Simulation summary

With DFT (PBE), we obtain for ordered Cd<sub>0.25</sub>Hg<sub>0.5</sub>Zn<sub>0.25</sub>Te (Pmm2) an isotropic shear modulus μ (Hill approximation) of 14.49 GPa, a VRH Young's modulus of 38.35 GPa, a ν (Hill average) of 0.323, a polycrystalline longitudinal sound velocity of 2.920 km/s, a transverse wave speed c<sub>T</sub> in a polycrystalline solid of 1.492 km/s and a Debye temperature derived from elastic moduli of 152.5 K. With vdW-DF-cx, we obtain for ZnGeN<sub>2</sub> (Ima2) (at 20 GPa) a density of electronic states g(E) within roughly 0.2 eV on either side of the Fermi level of 0.071 states/eV per atom. Calculations on Zn5S3SeTe (Imm2) with MACE-MPA-0 (machine-learned potential) yield a mean atomic volume of 22.6 Å3/atom. With DFT (PBEsol), we obtain for Ti<sub>2</sub>ZrN<sub>2</sub>O (I4mm) (+1.5% biaxial strain in the (100) plane) a density of electronic states g(E) within roughly 0.2 eV on either side of the Fermi level of 0.520 states/eV per atom, a strain energy per atom of 5.802 meV/atom and an average in-plane normal stress (+ tensile, − compressive) of 5.865 GPa.